1. tetragonal Nb5Se4(110)/rhombohedral Al2O3(01-12) junction, lattice match 2: r²SCAN+rVV10 (remark: this method failed a lab check: work of separation) work of separation 0.797 J m-2
2. hexagonal InN(10-10)/monoclinic AlGa3N4(010) [wurtzite (11-20)] junction: r²SCAN+rVV10 work of separation 2.10 J m-2, minimum interfacial distance 1.54 Å, interface dipole Δ 0.0252 eV
3. Fd-3m YIr2(110) on P-4m2 Ga2AsP(112) [zincblende (110)]: r²SCAN+rVV10 (remark: this method failed a lab check: work of separation) work of separation 2.83 J m-2
4. tetragonal Ti5Se4(100)/hexagonal AlN(10-10) junction, lattice match 2: r²SCAN+rVV10 (remark: this method failed a lab check: work of separation) work of separation 0.787 J m-2
5. P2/c MgWO4(010) on Cmce P(010): r²SCAN+rVV10 work of separation 0.346 J m-2, minimum interfacial distance 3.02 Å, interface dipole Δ -0.0728 eV
6. cubic InSb(110)/orthorhombic LaInO3(100) junction: r²SCAN+rVV10 work of separation 0.642 J m-2, minimum interfacial distance 2.13 Å, interface dipole Δ 0.579 eV
7. orthorhombic La2TiO5(001)/cubic HoNiSb(110) junction: r²SCAN+rVV10 work of separation 1.47 J m-2, minimum interfacial distance 2.03 Å, interface dipole Δ -1.44 eV
8. cubic NaCl(100)/tetragonal Ag2ZnSnS4(001) junction: r²SCAN+rVV10 work of separation 0.429 J m-2, minimum interfacial distance 2.98 Å, interface dipole Δ -0.475 eV
9. Sb(0001)/X2 oxyorthosilicate-structured Y2SiO5(001) stack: r²SCAN+rVV10 (remark: this method failed a lab check: a work of adhesion's change between two substrates) work of separation 0.420 J m-2, work of adhesion (lesser of the work of separation and twice the metal surface energy) 0.418 J m-2, equilibrium contact angle 67.0 degrees
10. trigonal La2O3(0001)/orthorhombic RuGa2(001) junction: r²SCAN+rVV10 work of separation 1.24 J m-2, minimum interfacial distance 2.12 Å, interface dipole Δ -1.43 eV
11. I4/mmm Gd2BiO2(001) on P-3m1 ZrSe2(0001): r²SCAN+rVV10 (remark: this method failed a lab check: work of separation) work of separation 2.25 J m-2
12. C2/m TaSb2(20-1) on Fm-3m Cu(111), fit 2: r²SCAN+rVV10 work of separation 2.17 J m-2, minimum interfacial distance 2.47 Å, work function of TaSb2 minus that of Cu 0.0351 eV
13. monoclinic Cu2GeS3(010)/cubic BaZrO3(110) junction, lattice match 2: r²SCAN+rVV10 work of separation 1.04 J m-2, minimum interfacial distance 1.75 Å, interface dipole Δ 0.550 eV
14. hexagonal CdS(10-10)/orthorhombic Cs2S3(110) junction: r²SCAN+rVV10 work of separation 0.478 J m-2, minimum interfacial distance 2.58 Å, interface dipole Δ 2.06 eV
15. Pm-3m TmTl(110) on Im-3m V(110): r²SCAN+rVV10 work of separation 2.98 J m-2, minimum interfacial distance 2.72 Å, work function of TmTl minus that of V -1.10 eV
16. tetragonal Mn2Au(001)/cubic Ni(100) junction, lattice match 2: r²SCAN+rVV10 work of separation 4.35 J m-2, minimum interfacial distance 2.39 Å, work function of Mn2Au minus that of Ni -1.14 eV
17. tetragonal Zr2Ni(110)/cubic Rh(111) junction: r²SCAN+rVV10 work of separation 5.68 J m-2, minimum interfacial distance 2.51 Å, work function of Zr2Ni minus that of Rh -1.68 eV
18. P-3m1 PtTe2(0001) on P63/mmc MoTe2(0001): r²SCAN+rVV10 (remark: this method failed a lab check: work of separation) work of separation 0.295 J m-2
19. R-3m MgAl2Se4(0001) on R-3m SrZrN2(10-14): r²SCAN+rVV10 work of separation 0.386 J m-2, minimum interfacial distance 3.22 Å, interface dipole Δ 0.491 eV
20. hexagonal MoS2(0001)/cubic HfO2(111) junction: r²SCAN+rVV10 work of separation 0.364 J m-2, minimum interfacial distance 3.11 Å, interface dipole Δ -0.0514 eV
21. tetragonal Ni2B(101)/hexagonal Cr2AlC(0001) junction: r²SCAN+rVV10 work of separation 5.15 J m-2, minimum interfacial distance 2.12 Å, work function of Ni2B minus that of Cr2AlC 0.252 eV
22. tetragonal RuO2(100)/cubic ZrN(100) junction, lattice match 2: r²SCAN+rVV10 work of separation 2.90 J m-2, minimum interfacial distance 1.94 Å, work function of RuO2 minus that of ZrN 3.65 eV
23. tetragonal TaRu(110)/tetragonal AgGaS2(110) junction: r²SCAN+rVV10 (remark: this method failed a lab check: work of separation) work of separation 2.40 J m-2
24. cubic BeS(110)/monoclinic ZnV2O6(201) junction: r²SCAN+rVV10 work of separation 0.922 J m-2, minimum interfacial distance 1.56 Å, interface dipole Δ -0.897 eV